Simulation summary

Ta5NbAs2P4 (space group Cm)
functional: DFT (PBEsol)
excess enthalpy over a mechanical mixture of Cm Nb3AsP2 and Cm Ta3AsP2: 1.631 meV atom⁻¹